* Na₃SbTe₃ (P2₁3, No. 198): r2SCAN+rVV10 mean atomic volume 30.9 A^3/atom